First-principles data

Ca3RuO6 in P2_1/c, #14 | DFT (r2SCAN) | incompressibility: 130 GPa